Calculations on La2TeH4 [#166] with r²SCAN yield a length of lattice vector a of 4.124 Å and a lattice parameter c of 23.91 Å.